DFT results

Calculations on the (1 0 1) surface plane of tetragonal CsMn2P2 (I4/mmm) (d_slab = 3.7 Å) with MACE-MPA-0 (machine-learned potential) yield a surface energy per unit area of 0.9 J/m^2.
Calculations on the (10-10) surface of LiAg3 (P63/mmc) (9.8 Å film) with r²SCAN yield a surface energy per unit area of 0.9 J/m^2.
Calculations on the (1 1 0) surface plane of AlAs (d_slab = 10.1 Å) with GGA-PBE yield a surface energy per unit area of 0.7 J/m^2.
Calculations on the (110) surface of NbRh (P4/mmm) (8.0 Å film) with optB88-vdW (remark: doubtful: it includes the strain energy of another functional's geometry) yield a surface energy per unit area of 2.6 J/m^2.
Calculations on the (010) surface of CoFe (P21/m) (12.0 Å film) with EAM (force field) yield a surface energy per unit area of 1.8 J/m^2.
Calculations on the (0 0 1) surface plane of arsenopyrite (FeAsS) (d_slab = 10.5 Å) with GGA-PBEsol (remark: doubtful) yield a surface energy per unit area of 1.3 J/m^2.
With GGA-PBE, we obtain for the (0 1 0) surface plane of orthorhombic SiGeO4 (Cmmm) (d_slab = 12.4 Å) a surface energy per unit area of 0.9 J/m^2.
With GGA-PBE, we obtain for the (0 0 1) surface plane of tetragonal CuAuSn (I4/mmm) (d_slab = 13.0 Å) a surface energy per unit area of 0.6 J/m^2.
Calculations on the (11-20) surface plane of trigonal InAlN2 (P3m1) (d_slab = 8.3 Å) with GGA-PBEsol yield a surface energy per unit area of 1.5 J/m^2.
With PET-MAD-S 1.6 (machine-learned potential), we obtain for the (11-20) surface plane of rhombohedral Ca2N (R-3m) (d_slab = 9.0 Å) a surface energy per unit area of 0.9 J/m^2.
Calculations on the (1 1 0) surface plane of Au (d_slab = 17.2 Å) with DFT-LDA yield a surface energy per unit area of 1.4 J/m^2. In experiments on Au (fcc, Fm-3m), the mean surface energy is 1.4 J/m² (solid surface tension).
With MACE-MPA-0 (machine-learned potential), we obtain for the (1 1 0) surface plane of tetragonal Ti2CoAl3 (P4mm) (d_slab = 8.2 Å) a surface energy per unit area of 1.5 J/m^2.
With DFT-LDA, we obtain for the (0 1 0) surface plane of orthorhombic TaNb2CN2 (Immm) (d_slab = 8.8 Å) a surface energy per unit area of 1.6 J/m^2.
Calculations on the (11-20) surface plane of hexagonal GaVC2 (P6_3mc) (d_slab = 6.6 Å) with GGA-PBEsol yield a surface energy per unit area of 1.9 J/m^2.
With DFT-LDA, we obtain for the (001) surface of Zr3CN2 (Immm) (9.9 Å film) a surface energy per unit area of 3.0 J/m^2.
Calculations on the (11-20) surface plane of trigonal MgZn2S3 (P3m1) (d_slab = 5.8 Å) with DFT-LDA (remark: doubtful: it includes the strain energy of another functional's geometry) yield a surface energy per unit area of 0.8 J/m^2.